DFT results

We ran DFT (LDA) on Sc2CuS3Se in P-6m2 (+1.5% uniaxial strain along [11-20]) and found that its net moment is 0.05 μB/atom.
When FePtNi2 in Pmm2 is calculated with DFT-PBE, the net moment is 1.19 μB/atom.
We ran DFT (LDA) on HgMn2S3 in Imm2, No. 44 (spins alternating (001) planes) and found that its net moment is 0.00 μB/atom.
We ran DFT-PBE on Bi2MnY in I4/mmm, No. 139 (+1.5% biaxial strain in the (100) plane) and found that its net moment is 0.99 μB/atom.